- Sr2ZnS3 (Pnma, no. 62), native sulfur interstitial: r2SCAN with HSE06 band edges spectral width of the emission at room temperature (h⁺ capture, initial q = -2) 0.52 eV
- Mg2SnGeP4 (I-4, no. 82), vacant phosphorus site: HSE (remark: further charges may be stable) charge-state transition level (+3/+1) referenced to the VBM 0.04 eV, charge-state transition level (+3/+1) under the CBM 2.23 eV, charge-state transition level (+1/0) referenced to the VBM 0.93 eV, charge-state transition level (+1/0) under the CBM 1.34 eV, charge-state transition level (0/−1) referenced to the VBM 1.22 eV, charge-state transition level (0/−1) under the CBM 1.06 eV